- enol H(hfac) adsorbate on a clean GaN(10-10) surface, coverage 1.01 per nm², reacted: split into C5HO2F6 (on Ga and N) and H (on N), 1 O-H bond opened: HSE06-D3//r2SCAN+rVV10 (remark: not checked against measurements; other products may be lower) adsorption energy of the reacted state relative to the gas-phase molecule (negative if exothermic) -4.13 eV